First-principles data

r²SCAN run on Y4NiPt3 [Pm] (remark: metallic, and in good metals electrons carry most of the heat) finished: bulk-to-shear modulus ratio = 3.26, longitudinal sound velocity = 3.88 km s⁻¹, transverse elastic wave velocity vt = 1.81 km s⁻¹, Debye sound velocity vD = 2.04 km s⁻¹, Debye temperature = 218 K, κ_min = 0.54 W m-1 K-1
HSE run on K3LiNp2O6 [C2/m] finished: calculated lowest direct bandgap = 3.33 eV
r²SCAN + SOC run on Ag3OF [P2_1/c, No. 14] finished: r²SCAN bandgap including SOC = 0.31 eV
r²SCAN run on Al12CaSi4O27 [P-3, No. 147] finished: mean net atomic charge of Ca from Bader analysis = 1.66 e, mean net atomic charge of Al from Bader analysis = 2.59 e, mean net atomic charge of Si from Bader analysis = 3.32 e, mean net atomic charge of O from Bader analysis = -1.71 e